Computed values

## InGaZnO4 with an amorphous structure, O atom (neighbours Zn at 1.93 Å (which has 5 O), Zn at 1.99 Å (4 O), In at 2.09 Å (6 O), Zn at 2.33 Å (5 O)), defect-free quenched configuration #5, spectral broadening 1 eV, measured ZnO peak used as the energy calibration standard
r2SCAN with a full core hole results
remark: not checked against measurements; a learned potential made the glass
O K-edge absorption cross section at the 1st of 3 peaks: 1.05 Mb
peak absorption cross section at the oxygen K edge (2nd peak out of 3): 0.78 Mb
O K-edge absorption cross section at the 3rd of 3 peaks: 0.47 Mb